Simulation summary

Q: What does r2SCAN on HSE06 geometries give for the Vac_Ga–Si_Ga center in GaAs (charge -1, spin 1/2, about C1 symmetry, nucleus: As with 3 Ga at 2.42 to 2.46 Å, 3.6 Å from the atom with the most spin) (remark: the isotropic part lacks core polarization; in a test radical the isotropic part was over 25% off the all-electron value)?
A: The isotropic hyperfine coupling to arsenic-75 is 210 MHz and the ⁷⁵As anisotropic hyperfine constant b (A∥ = a + 2b) is 33.7 MHz.